First-principles data

Q: What does MS1 give for the Zn_Al defect in tantalum aluminum carbide (Ta3Al2C) (P4132, no. 213) (substituted fraction x = 1/8)?
A: The substitution energy is 0.12 eV.

Task: estimate the BEEF-vdW result for the neutral S_Te defect (site 4 of 4) in a sheet of Ga6Te4SeS (cell size N_atoms = 60) (remark: doubtful).
Answer: electron affinity 4.03 eV